First-principles data

ordered Sc<sub>0.25</sub>In<sub>0.25</sub>Al<sub>0.5</sub>N (space group Pm), ε_[010] = +1.2%, uniaxial / DFT-PBE / unit-cell parameter a: 5.181 Å / lattice parameter b: 3.354 Å / length of lattice vector c: 5.894 Å / ρ: 4.374 g/cm^3 / average distance from each atom to its closest neighbor: 1.958 Å / minimum first-shell distance around N: 1.890 Å